DFT results

formula & symmetry & case & theory & result \\
\hline
SrMoO3 & Pm-3m & - & GGA-PBE & net moment 0.00 μB per atom \\
MgAl2B6 & P6/mmm & no spin & GGA-PBE & bulk modulus 179 GPa \\
rhombohedral GdBiBr$_6$ & #146 & - & r2SCAN+rVV10 & volume 35.1 Å³ per atom \\
trigonal B$_9$C$_2$N$_9$ & #156 & - & r²SCAN & net moment 0.00 μB per atom \\